Ga₂Ba₃N₄ [Pnna, #52] / r2SCAN / mean Bader basin volume (Ba): 24.7 Å³ / mean Bader basin volume (Ga): 10.6 Å³ / mean Bader basin volume (N): 17.2 Å³
Sc7BiP5 [Cmcm] / r2SCAN / mean Bader basin volume (Sc): 12.1 Å³ / mean Bader basin volume (Bi): 41.6 Å³ / mean Bader basin volume (P): 28.0 Å³
Ce [Cmcm] / r2SCAN / mean Bader basin volume (Ce): 25.4 Å³
HfSc₂Se₄ [C2/m, #12] / r2SCAN / mean Bader basin volume (Sc): 11.1 Å³ / mean Bader basin volume (Hf): 14.6 Å³ / mean Bader basin volume (Se): 31.0 Å³
SnInNb₆ [Amm2, #38] / r2SCAN / mean Bader basin volume (Nb): 17.7 Å³ / mean Bader basin volume (In): 21.0 Å³ / mean Bader basin volume (Sn): 23.0 Å³
Rb3Na3CdBr8 [R-3m] / r²SCAN+rVV10 / mean Bader basin volume (Rb): 28.4 Å³ / mean Bader basin volume (Na): 9.8 Å³ / mean Bader basin volume (Cd): 17.4 Å³ / mean Bader basin volume (Br): 42.3 Å³
InPd₄ [C2/m, #12] / r2SCAN / mean Bader basin volume (Pd): 16.2 Å³ / mean Bader basin volume (In): 14.6 Å³
PdCuP₂O₇ [C2, #5] / r²SCAN+U / mean Bader basin volume (Cu): 10.4 Å³ / mean Bader basin volume (Pd): 17.4 Å³ / mean Bader basin volume (P): 2.8 Å³ / mean Bader basin volume (O): 14.0 Å³